Simulation summary

amorphous In2O3, O atom (neighbours In at 2.04 Å (which has 5 O), In at 2.07 Å (5 O), In at 2.16 Å (5 O); 2.89 Å from the defect) at an O vacancy (charge 0; the missing O was bonded to 4 In; nearest metals In at 1.6 Å, In at 2.1 Å, In at 2.1 Å and In at 2.7 Å)
functional: HSE06 on r2SCAN geometries
remark: such values missed their lab check; a learned potential made the glass; it may ionize in a larger cell
C_Q (e²qQ/h) of ¹⁷O: 4.50 MHz
quadrupolar asymmetry: 0.16

low-density a-InGaZnO₄ model with ρ = 5.53 g·cm⁻³, O atom (bonded to 1 In and 2 Ga; 3.62 Å from the defect) at an O vacancy holding one H (charge -1; as H on metal; the missing O was bonded to 2 In and 1 Zn; nearest metals In at 2.0 Å, In at 2.1 Å, Zn at 2.7 Å, Zn at 3.5 Å and In at 3.6 Å)
functional: r2SCAN meta-GGA
remark: such values missed their lab check; a learned potential made the glass; it may ionize in a larger cell; metals trap two of the electrons, and in HSE06 such forms are almost never as stable as charge +1
C_Q (e²qQ/h) of ¹⁷O: 5.56 MHz
quadrupolar asymmetry: 0.02

amorphous In-Ga oxide (In:Ga = 1:5), O atom (bonded to 2 In and 1 Ga; 2.66 Å from the defect) at interstitial H (charge -1; as a hydroxyl; nearest metals Ga at 2.5 Å, In at 2.5 Å, Ga at 2.5 Å, Ga at 2.8 Å and In at 2.9 Å)
functional: r2SCAN meta-GGA
remark: such values missed their lab check; a learned potential made the glass; metals trap two of the electrons, and in HSE06 such forms are almost never as stable as charge +1
C_Q (e²qQ/h) of ¹⁷O: 6.16 MHz
quadrupolar asymmetry: 0.35

amorphous In-Ga-Zn oxide (In:Ga:Zn = 2:1:2), O atom (neighbours Ga at 1.87 Å (which has 5 O), Zn at 1.97 Å (4 O), In at 2.23 Å (5 O), In at 2.31 Å (6 O); 2.96 Å from the defect) at an O vacancy (charge 0; the missing O was bonded to 2 In and 2 Zn; nearest metals Zn at 1.6 Å, Zn at 1.7 Å, In at 1.9 Å, In at 2.6 Å and Ga at 3.4 Å)
functional: HSE06 on r2SCAN geometries
remark: such values missed their lab check; a learned potential made the glass
C_Q (e²qQ/h) of ¹⁷O: -1.83 MHz
quadrupolar asymmetry: 0.86

amorphous oxide with a metal composition of In:Ga:Zn = 4:2:3, O atom (bonded to 1 Ga and 3 Zn; 2.64 Å from the defect) at an O vacancy holding one H (charge -1; as H on metal; the missing O was bonded to 1 In, 1 Ga and 2 Zn; nearest metals Zn at 1.6 Å, In at 2.0 Å, In at 2.2 Å, Zn at 2.3 Å and Ga at 3.0 Å)
functional: HSE06 on r2SCAN geometries
remark: such values missed their lab check; a learned potential made the glass; it may ionize in a larger cell; metals trap two of the electrons, and in HSE06 such forms are almost never as stable as charge +1
C_Q (e²qQ/h) of ¹⁷O: 3.95 MHz

amorphous oxide with a metal composition of In:Ga:Zn = 5:1:6, O atom (bonded to 3 In and 1 Zn; 3.49 Å from the defect) at an O vacancy holding two H (charge 0; as two H on metals; the missing O was bonded to 1 In, 1 Ga and 1 Zn; nearest metals Zn at 1.9 Å, Ga at 1.9 Å, In at 2.3 Å, Zn at 3.4 Å and Zn at 3.5 Å)
functional: HSE06 on r2SCAN geometries
remark: such values missed their lab check; a learned potential made the glass
C_Q (e²qQ/h) of ¹⁷O: -3.35 MHz

amorphous oxide with a metal composition of In:Ga:Zn = 2:2:1, O atom (bonded to 3 Ga; 3.27 Å from the defect) at interstitial H (charge +1; as a hydroxyl; nearest metals Ga at 2.4 Å, Zn at 2.6 Å, In at 2.7 Å, Ga at 2.8 Å and In at 2.9 Å)
functional: LAK on r2SCAN geometries
remark: such values missed their lab check; a learned potential made the glass
C_Q (e²qQ/h) of ¹⁷O: 4.50 MHz

amorphous oxide with a metal composition of In:Ga:Zn = 4:1:1, O atom (bonded to 3 In; 2.77 Å from the defect) at an O vacancy holding one H (charge -1; as H on metal; the missing O was bonded to 3 In and 1 Zn; nearest metals Ga at 1.7 Å, In at 1.7 Å, In at 2.5 Å, In at 2.9 Å and Zn at 3.2 Å)
functional: r2SCAN meta-GGA
remark: such values missed their lab check; a learned potential made the glass; metals trap two of the electrons, and in HSE06 such forms are almost never as stable as charge +1; the sign means little, as η is near 1
C_Q (e²qQ/h) of ¹⁷O: 3.19 MHz
quadrupolar asymmetry: 0.99

amorphous InGaO_x (In/Ga = 1/1), O atom (bonded to 2 In and 1 Ga; 2.37 Å from the defect) at an O vacancy holding one H (charge +1; as H on metal; the missing O was bonded to 4 In; nearest metals In at 2.2 Å, In at 2.3 Å, In at 2.4 Å, In at 2.5 Å and In at 3.7 Å)
functional: LAK on r2SCAN geometries
remark: such values missed their lab check; a learned potential made the glass
C_Q (e²qQ/h) of ¹⁷O: 4.63 MHz

amorphous oxide with a metal composition of In:Ga:Zn = 1:3:2, O atom (bonded to 2 In and 2 Ga; 3.69 Å from the defect) at interstitial H (charge +1; as a hydroxyl; nearest metals Ga at 2.5 Å, Zn at 2.7 Å, In at 2.8 Å, Ga at 3.4 Å and Ga at 3.4 Å)
functional: LAK on r2SCAN geometries
remark: such values missed their lab check; a learned potential made the glass
C_Q (e²qQ/h) of ¹⁷O: 1.21 MHz

amorphous oxide with a metal composition of In:Ga:Zn = 1:1:4, O atom (bonded to 4 Zn at 1.93 to 2.02 Å), defect-free, quenched sample 1
functional: r2SCAN with semicore states
remark: such values missed their lab check; a learned potential made the glass
C_Q (e²qQ/h) of ¹⁷O: -2.65 MHz

amorphous In-Ga-Zn oxide (In:Ga:Zn = 5:1:3), O atom (bonded to 2 In and 2 Zn at 1.95 to 2.20 Å), defect-free, quenched sample 4
functional: HSE06 on r2SCAN geometries
remark: such values missed their lab check; a learned potential made the glass
C_Q (e²qQ/h) of ¹⁷O: -1.90 MHz

amorphous InGaO_x (In/Ga = 3/1), O atom (bonded to 4 In at 2.11 to 2.34 Å), defect-free, quenched sample 4
functional: r2SCAN with semicore states
remark: such values missed their lab check; a learned potential made the glass
C_Q (e²qQ/h) of ¹⁷O: 3.02 MHz

amorphous In-Ga oxide (In:Ga = 1:2), O atom (bonded to 2 In and 2 Ga; 2.90 Å from the defect) at interstitial H (charge -1; as a hydroxyl; nearest metals In at 2.6 Å, In at 2.8 Å, Ga at 2.9 Å, Ga at 3.0 Å and Ga at 3.4 Å)
functional: HSE06 on r2SCAN geometries
remark: such values missed their lab check; a learned potential made the glass; metals trap two of the electrons, and in HSE06 such forms are almost never as stable as charge +1; the sign means little, as η is near 1
C_Q (e²qQ/h) of ¹⁷O: 1.89 MHz

amorphous In-Zn oxide (In:Zn = 1:5), O atom (bonded to 4 Zn; 3.54 Å from the defect) at interstitial H (charge +1; as a hydroxyl; nearest metals Zn at 2.4 Å, Zn at 2.4 Å, Zn at 2.4 Å, Zn at 2.5 Å and Zn at 2.5 Å)
functional: LAK on r2SCAN geometries
remark: such values missed their lab check; a learned potential made the glass
C_Q (e²qQ/h) of ¹⁷O: -1.41 MHz

amorphous In-Ga-Zn oxide (In:Ga:Zn = 1:1:2), O atom (bonded to 2 In, 1 Ga and 1 Zn; to 1 In, 1 Ga and 1 Zn without the defect; 3.69 Å from the defect) at an O vacancy (charge +2; the missing O was bonded to 1 In, 1 Ga and 2 Zn; nearest metals Zn at 2.4 Å, Zn at 2.4 Å, Ga at 2.6 Å, Zn at 3.3 Å and Ga at 3.4 Å)
functional: HSE06 on r2SCAN geometries
remark: such values missed their lab check; a learned potential made the glass; includes a lasting rearrangement of the glass
C_Q (e²qQ/h) of ¹⁷O: -2.05 MHz

amorphous In-Ga-Zn oxide (In:Ga:Zn = 3:2:1), O atom (bonded to 2 In and 1 Ga at 1.83 to 2.11 Å), defect-free, quenched sample 1
functional: r2SCAN with semicore states
remark: such values missed their lab check; a learned potential made the glass; the sign means little, as η is near 1
C_Q (e²qQ/h) of ¹⁷O: -4.28 MHz

amorphous In-Zn oxide (In:Zn = 5:1), O atom (bonded to 3 In and 1 Zn; 3.91 Å from the defect) at interstitial H (charge -1; as H on metal; nearest metals In at 1.9 Å, In at 2.0 Å, In at 2.2 Å, In at 3.2 Å and Zn at 3.3 Å)
functional: HSE06 on r2SCAN geometries
remark: such values missed their lab check; a learned potential made the glass; usually not the lowest form at this charge
C_Q (e²qQ/h) of ¹⁷O: 5.60 MHz

amorphous In-Ga-Zn oxide (In:Ga:Zn = 3:1:1), O atom (bonded to 1 In and 2 Ga at 1.83 to 2.07 Å), defect-free, quenched sample 3
functional: HSE06 on r2SCAN geometries
remark: such values missed their lab check; a learned potential made the glass
C_Q (e²qQ/h) of ¹⁷O: 4.91 MHz

amorphous In-Ga oxide (In:Ga = 2:1), O atom (bonded to 2 In and 1 Ga; to 3 In and 1 Ga without the defect; 3.06 Å from the defect) at an O vacancy holding one H (charge -1; as H on metal; the missing O was bonded to 2 In and 1 Ga; nearest metals In at 1.4 Å, In at 1.9 Å, Ga at 2.2 Å, In at 3.4 Å and In at 3.4 Å)
functional: HSE06 on r2SCAN geometries
remark: such values missed their lab check; a learned potential made the glass; metals trap two of the electrons, and in HSE06 such forms are almost never as stable as charge +1; the sign means little, as η is near 1
C_Q (e²qQ/h) of ¹⁷O: 4.97 MHz

amorphous oxide with a metal composition of In:Ga:Zn = 2:1:1, O atom (bonded to 3 In and 1 Zn; 3.06 Å from the defect) at interstitial H (charge -1; as a hydroxyl; nearest metals In at 2.5 Å, In at 2.7 Å, Zn at 2.8 Å, Zn at 2.8 Å and In at 2.9 Å)
functional: LAK on r2SCAN geometries
remark: such values missed their lab check; a learned potential made the glass; the structure isn't a minimum in HSE06; metals trap two of the electrons, and in HSE06 such forms are almost never as stable as charge +1; includes a lasting rearrangement of the glass; the sign means little, as η is near 1
C_Q (e²qQ/h) of ¹⁷O: 2.79 MHz

Ga₂O₃ (amorphous), O atom (bonded to 3 Ga; 2.61 Å from the defect) at an O vacancy holding two H (charge +2; as one H on metal and a hydroxyl; the missing O was bonded to 3 Ga; nearest metals Ga at 1.8 Å, Ga at 1.8 Å, Ga at 2.6 Å, Ga at 3.1 Å and Ga at 3.5 Å)
functional: LAK on r2SCAN geometries
remark: such values missed their lab check; a learned potential made the glass
C_Q (e²qQ/h) of ¹⁷O: 6.27 MHz